DFT results

Calculations on CsTlHfF6 (P312) with r2SCAN meta-GGA (remark: doubtful) yield a directionally averaged hole effective mass (harmonic mean) of 5.439 m_0.